Computed values

Within MEAM (force field), Pt8Ni [I4/mmm] is found to have a bulk modulus of 277 GPa.